Computed values

[LAK on r²SCAN geometries] In-Ga-Zn oxide (amorphous, 1:3:6 metal atomic ratio), O atom (bonded to 1 Ga and 3 Zn; 3.27 Å from the defect) at interstitial H (charge -1; as H on metal; nearest metals Zn at 1.6 Å, Zn at 1.7 Å, Zn at 2.9 Å, Zn at 3.1 Å and Zn at 3.2 Å) (remark: such values missed their lab check; a learned potential made the glass; usually not the lowest form at this charge; includes a lasting rearrangement of the glass): quadrupole coupling C_Q of ¹⁷O = -1.73 MHz
[HSE06 on r²SCAN geometries] amorphous In-Ga oxide (In:Ga = 1:2), O atom (bonded to 3 In and 1 Ga; to 2 In and 1 Ga without the defect; 2.58 Å from the defect) at interstitial H (charge -1; as H on metal; nearest metals Ga at 1.8 Å, In at 2.0 Å, In at 2.1 Å, Ga at 3.0 Å and Ga at 3.6 Å) (remark: such values missed their lab check; a learned potential made the glass; usually not the lowest form at this charge): quadrupole coupling C_Q of ¹⁷O = -2.15 MHz
[r2SCAN meta-GGA] amorphous indium-gallium oxide (1:1 In:Ga), O atom (bonded to 4 In at 2.12 to 2.37 Å), undefected host, quenched structure no. 8 (remark: such values missed their lab check; a learned potential made the glass): quadrupole coupling C_Q of ¹⁷O = 2.58 MHz, field-gradient asymmetry η = 0.63
[r2SCAN meta-GGA] amorphous indium-zinc oxide (5:1 In:Zn), O atom (bonded to 2 In and 1 Zn at 1.90 to 2.22 Å), undefected host, quenched structure no. 6 (remark: such values missed their lab check; a learned potential made the glass): quadrupole coupling C_Q of ¹⁷O = 4.56 MHz, field-gradient asymmetry η = 0.64
[HSE06 on r²SCAN geometries] amorphous In-Zn oxide (In:Zn = 1:3), O atom (bonded to 4 Zn at 1.93 to 2.01 Å), defect-free, quenched sample 5 (remark: such values missed their lab check; a learned potential made the glass): quadrupole coupling C_Q of ¹⁷O = -1.23 MHz
[LAK on r²SCAN geometries] amorphous In-Ga-Zn oxide (In:Ga:Zn = 5:1:6), O atom (bonded to 3 In and 1 Zn; 3.53 Å from the defect) at an O vacancy (charge +2; the missing O was bonded to 2 In and 2 Zn; nearest metals In at 2.2 Å, Zn at 2.5 Å, Zn at 2.5 Å, Zn at 2.9 Å and Zn at 3.2 Å) (remark: such values missed their lab check; a learned potential made the glass; includes a lasting rearrangement of the glass; the sign means little, as η is near 1): quadrupole coupling C_Q of ¹⁷O = 2.54 MHz
[LAK on r²SCAN geometries] amorphous In-Zn oxide (In:Zn = 1:2), O atom (bonded to 5 Zn; 3.61 Å from the defect) at interstitial H (charge +1; as a hydroxyl; nearest metals Zn at 2.4 Å, Zn at 2.5 Å, In at 2.7 Å, In at 2.7 Å and Zn at 3.0 Å) (remark: such values missed their lab check; a learned potential made the glass): quadrupole coupling C_Q of ¹⁷O = 2.87 MHz
[r2SCAN meta-GGA] amorphous Ga-Zn oxide (Ga:Zn = 5:1), O atom (bonded to 3 Ga at 1.91 to 2.09 Å), defect-free, quenched sample 8 (remark: such values missed their lab check; a learned potential made the glass): quadrupole coupling C_Q of ¹⁷O = 2.56 MHz, field-gradient asymmetry η = 0.58
[r2SCAN meta-GGA] In-Ga-Zn oxide (amorphous, 2:3:1 metal atomic ratio), O atom (bonded to 2 In and 1 Ga at 1.83 to 2.17 Å), undefected host, quenched structure no. 5 (remark: such values missed their lab check; a learned potential made the glass): quadrupole coupling C_Q of ¹⁷O = 5.33 MHz, field-gradient asymmetry η = 0.08
[HSE06 on r²SCAN geometries] amorphous In-Ga-Zn oxide (In:Ga:Zn = 1:1:2), O atom (bonded to 1 In, 1 Ga and 1 Zn; 2.51 Å from the defect) at an O vacancy holding one H (charge -1; as H on metal; the missing O was bonded to 1 In, 1 Ga and 1 Zn; nearest metals Ga at 1.7 Å, In at 2.2 Å, Zn at 2.4 Å, Zn at 3.1 Å and Zn at 3.2 Å) (remark: such values missed their lab check; a learned potential made the glass; it may ionize in a larger cell; metals trap two of the electrons, and in HSE06 such forms are almost never as stable as charge +1): quadrupole coupling C_Q of ¹⁷O = 5.40 MHz
[LAK on r²SCAN geometries] amorphous indium-gallium oxide (3:1 In:Ga), O atom (bonded to 4 In; 3.26 Å from the defect) at an O vacancy holding two H (charge +2; as one H on metal and a hydroxyl; the missing O was bonded to 4 In; nearest metals In at 2.2 Å, In at 2.2 Å, In at 2.2 Å, In at 2.7 Å and In at 3.8 Å) (remark: such values missed their lab check; a learned potential made the glass; the sign means little, as η is near 1): quadrupole coupling C_Q of ¹⁷O = 2.98 MHz
[HSE06 on r²SCAN geometries] amorphous In-Ga-Zn oxide (In:Ga:Zn = 3:2:1), O atom (bonded to 3 In and 1 Ga; 2.60 Å from the defect) at interstitial H (charge -1; as H on metal; nearest metals In at 1.8 Å, In at 1.9 Å, In at 2.7 Å, In at 3.0 Å and Zn at 3.2 Å) (remark: such values missed their lab check; a learned potential made the glass; usually not the lowest form at this charge): quadrupole coupling C_Q of ¹⁷O = 4.54 MHz
[r2SCAN meta-GGA] amorphous In-Ga-Zn oxide (In:Ga:Zn = 2:1:2), O atom (bonded to 1 In, 1 Ga and 1 Zn at 1.83 to 2.11 Å), defect-free, quenched sample 6 (remark: such values missed their lab check; a learned potential made the glass): quadrupole coupling C_Q of ¹⁷O = 4.52 MHz, field-gradient asymmetry η = 0.54
[HSE06 on r²SCAN geometries] amorphous gallium-zinc oxide (1:2 Ga:Zn), O atom (bonded to 1 Ga and 3 Zn at 1.82 to 2.19 Å), undefected host, quenched structure no. 4 (remark: such values missed their lab check; a learned potential made the glass): quadrupole coupling C_Q of ¹⁷O = -2.66 MHz
[LAK on r²SCAN geometries] amorphous gallium-zinc oxide (1:1 Ga:Zn), O atom (of a hydroxyl; neighbours Zn at 2.06 Å (which has 5 O), Zn at 2.08 Å (4 O), Ga at 2.09 Å (5 O); H at 0.974 Å; 0.97 Å from the defect) at interstitial H (charge -1; as a hydroxyl; nearest metals Zn at 2.5 Å, Ga at 2.6 Å, Ga at 2.6 Å, Zn at 2.7 Å and Zn at 2.9 Å) (remark: such values missed their lab check; a learned potential made the glass; metals trap two of the electrons): quadrupole coupling C_Q of ¹⁷O = -6.02 MHz, field-gradient asymmetry η = 0.52
[HSE06 on r²SCAN geometries] amorphous indium-gallium oxide (1:5 In:Ga), O atom (bonded to 3 Ga; 2.77 Å from the defect) at interstitial H (charge -1; as H on metal; nearest metals Ga at 1.6 Å, In at 2.3 Å, Ga at 3.0 Å, In at 3.1 Å and Ga at 3.2 Å) (remark: such values missed their lab check; a learned potential made the glass; usually not the lowest form at this charge): quadrupole coupling C_Q of ¹⁷O = 3.71 MHz
[r2SCAN meta-GGA] In-Ga-Zn oxide (amorphous, 1:2:1 metal atomic ratio), O atom (bonded to 1 In, 1 Ga and 1 Zn at 1.81 to 2.06 Å), undefected host, quenched structure no. 5 (remark: such values missed their lab check; a learned potential made the glass): quadrupole coupling C_Q of ¹⁷O = 5.26 MHz, field-gradient asymmetry η = 0.86
[LAK on r²SCAN geometries] amorphous gallium-zinc oxide (2:1 Ga:Zn), O atom (bonded to 3 Ga and 1 Zn; 3.18 Å from the defect) at interstitial H (charge -1; as a hydroxyl; nearest metals Ga at 2.4 Å, Ga at 2.5 Å, Ga at 2.6 Å, Ga at 2.8 Å and Zn at 3.0 Å) (remark: such values missed their lab check; a learned potential made the glass; metals trap two of the electrons; includes a lasting rearrangement of the glass): quadrupole coupling C_Q of ¹⁷O = 2.46 MHz
[HSE06 on r²SCAN geometries] amorphous Ga-Zn oxide (Ga:Zn = 1:5), O atom (bonded to 4 Zn; to 5 Zn without the defect; 2.20 Å from the defect) at an O vacancy holding two H (charge +2; as one H on metal and a hydroxyl; the missing O was bonded to 1 Ga and 3 Zn; nearest metals Ga at 1.7 Å, Zn at 2.1 Å, Zn at 2.1 Å, Zn at 2.3 Å and Zn at 3.4 Å) (remark: such values missed their lab check; a learned potential made the glass): quadrupole coupling C_Q of ¹⁷O = -2.76 MHz
[HSE06 on r²SCAN geometries] amorphous indium-gallium oxide (2:1 In:Ga), O atom (bonded to 2 In and 1 Ga; 3.86 Å from the defect) at an O vacancy holding two H (charge 0; as two H on metals; the missing O was bonded to 1 In and 2 Ga; nearest metals Ga at 2.0 Å, Ga at 2.1 Å, In at 2.4 Å, In at 2.9 Å and Ga at 3.6 Å) (remark: such values missed their lab check; a learned potential made the glass): quadrupole coupling C_Q of ¹⁷O = 5.76 MHz
[LAK on r²SCAN geometries] InGaZnO4 quenched into the amorphous state at 270 K ps⁻¹, O atom (bonded to 1 In, 1 Ga and 1 Zn; 3.60 Å from the defect) at interstitial H (charge +1; as a hydroxyl; nearest metals Zn at 2.6 Å, In at 2.6 Å, In at 2.7 Å, Zn at 2.9 Å and Ga at 3.2 Å) (remark: such values missed their lab check; a learned potential made the glass; includes a lasting rearrangement of the glass): quadrupole coupling C_Q of ¹⁷O = 4.85 MHz
[HSE06 on r²SCAN geometries] In-Ga-Zn oxide (amorphous, 2:1:3 metal atomic ratio), O atom (bonded to 1 In, 1 Ga and 1 Zn at 1.81 to 2.12 Å), undefected host, quenched structure no. 5 (remark: such values missed their lab check; a learned potential made the glass): quadrupole coupling C_Q of ¹⁷O = 4.54 MHz
[r2SCAN meta-GGA] amorphous In-Zn oxide (In:Zn = 1:5), O atom (bonded to 1 In and 3 Zn; to 2 In and 2 Zn without the defect; 2.80 Å from the defect) at an O vacancy holding one H (charge -1; as H on metal; the missing O was bonded to 2 In and 1 Zn; nearest metals In at 1.7 Å, Zn at 1.8 Å, In at 2.6 Å, Zn at 2.8 Å and In at 3.0 Å) (remark: such values missed their lab check; a learned potential made the glass; it may ionize in a larger cell; metals trap two of the electrons, and in HSE06 such forms are almost never as stable as charge +1): quadrupole coupling C_Q of ¹⁷O = 2.24 MHz, field-gradient asymmetry η = 0.47
[r2SCAN meta-GGA] In-Ga-Zn oxide (amorphous, 3:1:2 metal atomic ratio), O atom (bonded to 2 In and 1 Ga; 3.12 Å from the defect) at an O vacancy with one H 4.4 Å away (charge -1; as H on metal; the missing O was bonded to 3 In; the metals nearest to the vacant site are In at 1.5 Å, In at 2.2 Å, Ga at 2.5 Å, In at 2.7 Å and In at 3.5 Å) (remark: such values missed their lab check; a learned potential made the glass; it may ionize in a larger cell; metals trap two of the electrons, and in HSE06 such forms are almost never as stable as charge +1; includes a lasting rearrangement of the glass): quadrupole coupling C_Q of ¹⁷O = 5.93 MHz, field-gradient asymmetry η = 0.10